Q: What does r2SCAN-D4/SMD//B3LYP-D4 give for the aqueous reaction H2O2 + H10Si5 (SMILES [SiH2]1[SiH2][SiH2][SiH2][SiH2]1) → H2O + H10OSi5 (SMILES O1[SiH2][SiH2][SiH2][SiH2][SiH2]1) (undissociated solutes at 1 mol L⁻¹ in pure water, no explicit solvent molecules) (remark: checked against only a few measurements)?
A: The Gibbs free energy of reaction at 25 °C is -475.5 kJ/mol.

Q: What does PBE0-D3(BJ)/SMD//B3LYP-D4 give for the HF + Te(GeH3)(GeH2OH) reaction yielding TeH(GeH3) + GeH2F(OH) in water (undissociated solutes at 1 mol L⁻¹ in pure water, no explicit solvent molecules) (remark: checked against only a few measurements; the continuum hydrates HF too weakly)?
A: The Gibbs free energy of reaction at 25 °C is 0.0 kJ/mol.

Task: estimate the LC-ωPBE-D3(BJ)/SMD//B3LYP-D4 result for the CH3C(O)OOH + Ge(OH)2(GeH3)2 reaction yielding CH3COOH + Ge(OH)2(GeH3)(OGeH3) in water (undissociated solutes at 1 mol L⁻¹ in pure water, no explicit solvent molecules) (remark: checked against only a few measurements).
Answer: Gibbs free energy of reaction at 25 °C -381.4 kJ/mol

Q: What does PBE0-D3(BJ)/SMD//B3LYP-D4 give for the CH3C(O)OOH + Ge(SiH3)(OSiH3)3 reaction yielding CH3COOH + Ge(OSiH3)4 in water (undissociated solutes at 1 mol L⁻¹ in pure water, no explicit solvent molecules) (remark: checked against only a few measurements)?
A: The Gibbs free energy of reaction at 25 °C is -414.7 kJ/mol.

Q: What does r2SCAN-D4/SMD//B3LYP-D4 give for the aqueous reaction H2O + [In(OH)3(NH2)]⁻ → NH3 + [In(OH)4]⁻ (undissociated molecules at 1 mol/L in pure water, no explicit solvent) (remark: checked against only a few measurements)?
A: The Gibbs free energy of reaction at 25 °C is -48.8 kJ/mol.

Task: estimate the ωB97M-V/C-PCM//B3LYP-D4 result for the aq. reaction forming SiF4 plus Si(OH)(OSiH3)3 from HF plus SiF3(OSi(OSiH3)3) (undissociated solutes at 1 mol L⁻¹ in pure water, no explicit solvent molecules) (remark: checked against only a few measurements).
Answer: Gibbs free energy of reaction at 25 °C -13.8 kJ/mol

Task: estimate the LC-ωPBE-D3(BJ)/SMD//B3LYP-D4 result for the HF + Si(SiH3)2(OSiH3)2 reaction yielding SiF(SiH3)(OSiH3)2 + SiH4 in water (undissociated solutes at 1 mol L⁻¹ in pure water, no explicit solvent molecules) (remark: checked against only a few measurements; the continuum hydrates HF too weakly).
Answer: Gibbs free energy of reaction at 25 °C -147.2 kJ/mol

Task: estimate the LC-ωPBE-D3(BJ)/SMD//B3LYP-D4 result for the HF + SiF3(SnH3) reaction yielding SiF4 + SnH4 in water (undissociated solutes at 1 mol L⁻¹ in pure water, no explicit solvent molecules) (remark: checked against only a few measurements; the continuum hydrates HF too weakly).
Answer: Gibbs free energy of reaction at 25 °C -97.9 kJ/mol

Task: estimate the DLPNO-CCSD(T)/CBS//B3LYP-D4 plus ωB97M-V/SMD solvation result for the H2O + GeH(OH)(GeH3)2 reaction yielding GeH4 + GeH(OH)2(GeH3) in water (undissociated solutes at 1 mol L⁻¹ in pure water, no explicit solvent molecules) (remark: checked against only a few measurements).
Answer: Gibbs free energy of reaction at 25 °C -12.7 kJ/mol

Task: estimate the DLPNO-CCSD(T)/CBS//B3LYP-D4 plus ωB97M-V/SMD solvation result for the aqueous reaction HF + H6F2O4Si4 (SMILES F[Si]1(F)O[SiH2]O[SiH2]O[SiH2]O1) → SiF3(OSiH2OSiH2OSiH2OH) (undissociated solutes at 1 mol L⁻¹ in pure water, no explicit solvent molecules) (remark: checked against only a few measurements; the continuum hydrates HF too weakly).
Answer: Gibbs free energy of reaction at 25 °C 12.8 kJ/mol

Q: What does r2SCAN-D4/SMD//B3LYP-D4 give for the aqueous-phase reaction of H3PO4 with Si(OH)3(OSiH3) to form Si(OH)3(OP(O)(OH)2) and SiH3(OH) (undissociated solutes at 1 mol L⁻¹ in pure water, no explicit solvent molecules) (remark: checked against only a few measurements)?
A: The Gibbs free energy of reaction at 25 °C is 12.3 kJ/mol.

Q: What does ωB97M-V/SMD//B3LYP-D4 give for the S(O)2(OH)(OOH) + SiH(SiH3)3 reaction yielding H2SO4 + Si(OH)(SiH3)3 in water (undissociated solutes at 1 mol L⁻¹ in pure water, no explicit solvent molecules) (remark: checked against only a few measurements)?
A: The Gibbs free energy of reaction at 25 °C is -414.0 kJ/mol and the change in electronic energy on reaction is -419.5 kJ/mol.

Q: What does DLPNO-CCSD(T)/CBS//B3LYP-D4 plus ωB97M-V/SMD solvation give for the aqueous reaction CH3C(O)OOH + H15FSi10 (SMILES F[SiH]1[SiH]2[SiH2][SiH]3[SiH2][SiH]([SiH2]2)[SiH2][SiH]1[SiH2]3) → CH3COOH + H15FOSi10 (SMILES F[SiH]1O[SiH]2[SiH2][SiH]3[SiH2][SiH]([SiH2]2)[SiH2][SiH]1[SiH2]3) (undissociated solutes at 1 mol L⁻¹ in pure water, no explicit solvent molecules) (remark: checked against only a few measurements)?
A: The Gibbs free energy of reaction at 25 °C is -506.6 kJ/mol.

Q: What does PBE0-D3(BJ)/SMD//B3LYP-D4 give for the H2O + Ge(GeH3)3(OGeH3) reaction yielding GeH3(OH) + Ge(OH)(GeH3)3 in water (undissociated solutes at 1 mol L⁻¹ in pure water, no explicit solvent molecules) (remark: checked against only a few measurements)?
A: The Gibbs free energy of reaction at 25 °C is -4.1 kJ/mol.

Task: estimate the PBE0-D3(BJ)/SMD//B3LYP-D4 result for the HF + Si(OH)2(NHSiH3)(CH2SiH3) reaction yielding SiH3(NH2) + SiF(OH)2(CH2SiH3) in water (undissociated solutes at 1 mol L⁻¹ in pure water, no explicit solvent molecules) (remark: checked against only a few measurements; the continuum hydrates HF too weakly).
Answer: Gibbs free energy of reaction at 25 °C -71.6 kJ/mol

Task: estimate the DLPNO-CCSD(T)/CBS//B3LYP-D4 plus ωB97M-V/SMD solvation result for the aqueous reaction SiH2F2 + H2O → SiHF2(OH) + H2 (undissociated molecules at 1 mol/L in pure water, no explicit solvent) (remark: checked against only a few measurements).
Answer: Gibbs free energy of reaction at 25 °C -95.5 kJ/mol

Q: What does PBE0-D3(BJ)/SMD//B3LYP-D4 give for the Si(OH)(CH3)3 + H2O reaction yielding CH4 + Si(OH)2(CH3)2 in water (undissociated solutes at 1 mol L⁻¹ in pure water, no explicit solvent molecules) (remark: checked against only a few measurements)?
A: The Gibbs free energy of reaction at 25 °C is -99.4 kJ/mol.

Task: estimate the r2SCAN-D4/SMD//B3LYP-D4 result for the aqueous-phase reaction of SiF(CH3)2(OSiH3) with H3PO4 to form SiF(CH3)2(OP(O)(OH)2) and SiH3(OH) (undissociated solutes at 1 mol L⁻¹ in pure water, no explicit solvent molecules) (remark: checked against only a few measurements).
Answer: Gibbs free energy of reaction at 25 °C 8.3 kJ/mol

Q: What does LC-ωPBE-D3(BJ)/SMD//B3LYP-D4 give for the reaction Si(NH2)2(SiH3)(NHSiH3) + H3PO4 → SiH3(NH2) + Si(NH2)2(SiH3)(OP(O)(OH)2) in water (undissociated solutes at 1 mol L⁻¹ in pure water, no explicit solvent molecules) (remark: checked against only a few measurements)?
A: The Gibbs free energy of reaction at 25 °C is -65.0 kJ/mol.

Task: estimate the r2SCAN-D4/SMD//B3LYP-D4 result for the reaction SiF(NH2)3 + H3PO4 → NH3 + SiF(NH2)2(OP(O)(OH)2) in water (undissociated solutes at 1 mol L⁻¹ in pure water, no explicit solvent molecules) (remark: checked against only a few measurements).
Answer: Gibbs free energy of reaction at 25 °C -55.9 kJ/mol

Task: estimate the DLPNO-CCSD(T)/CBS//B3LYP-D4 plus ωB97M-V/SMD solvation result for the HCl + In(OH)2(SbH2)(H2O) reaction yielding InCl(OH)2(H2O) + SbH3 in water (undissociated solutes at 1 mol L⁻¹ in pure water, no explicit solvent molecules) (remark: checked against only a few measurements).
Answer: Gibbs free energy of reaction at 25 °C -35.0 kJ/mol

Task: estimate the LC-ωPBE-D3(BJ)/SMD//B3LYP-D4 result for the aq. reaction forming Al(OH)3(H2O) plus HfF(OH)3 from HF plus Hf(OH)3(OAl(OH)2(H2O)) (undissociated solutes at 1 mol L⁻¹ in pure water, no explicit solvent molecules) (remark: checked against only a few measurements; the continuum hydrates HF too weakly).
Answer: Gibbs free energy of reaction at 25 °C -43.0 kJ/mol

Q: What does LC-ωPBE-D3(BJ)/SMD//B3LYP-D4 give for the SiF3(CH2SiH3) + H2O reaction yielding SiH3(CH3) + SiF3(OH) in water (undissociated solutes at 1 mol L⁻¹ in pure water, no explicit solvent molecules) (remark: checked against only a few measurements)?
A: The Gibbs free energy of reaction at 25 °C is -75.0 kJ/mol.

Q: What does DLPNO-CCSD(T)/CBS//B3LYP-D4 plus ωB97M-V/SMD solvation give for the aqueous reaction CH3C(O)OOH + SiHF2(OH) → CH3COOH + SiF2(OH)2 (undissociated molecules at 1 mol/L in pure water, no explicit solvent) (remark: checked against only a few measurements)?
A: The Gibbs free energy of reaction at 25 °C is -457.0 kJ/mol.